Calculations on YAl2Sc4N7 (space group C2/m) with GGA-PBE yield an average electron effective mass of 0.30 mₑ.

Calculations on a (101̄0)-oriented film of dititanium monoxide (~10 Å thick, outermost Ti replaced by Ag) with PW91 yield a WF of 3.67 eV.

Calculations on S substituting for As in CuPt-ordered Ga2AsSb (space group R3m) (1 in 7) with PBE+D3 (remark: doubtful) yield a density of states within about 0.4 eV of the Fermi energy of 0.117 states/eV per atom.

With MACE-MPA-0 (machine-learned potential), we obtain for ordered TaW₀.₅Mo₀.₅P₂ (space group Cm, no. 8) an E_form of -0.68 eV atom⁻¹.

With PBE+rVV10L, we obtain for the (010) face of As₂CdRbY (space group Cmc2₁, no. 36) (film thickness 22.5 Å) an ionization potential of 3.52 eV.

With GGA-PBEsol, we obtain for the (112̄0) face of AlAs₃GaIn (space group P3m1, no. 156) (film thickness 6.2 Å) a calculated direct band gap of 0.633 eV.

Calculations on Bi substituting for Sn (site 1 of 2) in Sn3N4 (space group P31c) (1 in 12) with GGA-PBEsol yield a lattice parameter along the a axis of 9.185 angstrom, a lattice parameter c of 6.596 angstrom, a mean dopant–neighbour distance over the 4 closest atoms of 2.176 angstrom and a volume change per atom of 1.589 %.

With r²SCAN, we obtain for the (112̄0) face of IrRu (space group R3̄m, no. 166) (film thickness 4.0 Å) a density of states within about 0.2 eV of the Fermi energy of 1.162 states/eV per atom.